water attack facilitated by H$_3$PO$_4$(aq) on the SiN_x model cluster Si(NH$_2$)F$_2$-NHSiH$_3$ with rupture of the Si–N bond, 3 further explicit waters, etchant at 1 mol/L, associative path by ωB97M-V/SMD//B3LYP-D4 (remark: this method missed its lab check; probably overstates the barrier, as another protonated group would leave first; ωB97M-V's Si-N barriers are far below those from measured etch rates) -> Gibbs energy barrier at 25 °C (largest rise from the reactants or any minimum reached first) 61.8 kJ/mol, log10 of the Eyring rate per bond in s⁻¹ (25 °C, 1 mol/L of etchant) 2.0
oxidation of the Ge–Si bond in SiGe (modeled by the cluster Ge(SiH$_3$)(OH)$_2$-SiH$_3$) by H$_2$O$_2$ combined with HCl in aqueous solution, 3 further explicit waters, etchant at 1 mol/L, its parts already together, an alternative to the lowest path found, multistep oxidation by ωB97M-V/SMD//B3LYP-D4 (remark: this method missed its lab check; ωB97M-V's barriers for Ge and SiGe are far above those from measured etch rates) -> Gibbs energy barrier at 25 °C (largest rise from the reactants or any minimum reached first) 83.7 kJ/mol